P42/mnm MnO2(100) on F-43m InP(110) by r²SCAN+rVV10 → interface separation energy 1.21 J/m^2, closest atomic contact across the interface 2.11 Å, interfacial dipole energy 1.72 eV
R-3m PtCoO2(0001) on I4/mmm Na4OI2(001), fit 2 by r²SCAN+rVV10 (remark: this method failed a lab check: work of separation) → interface separation energy 1.20 J/m^2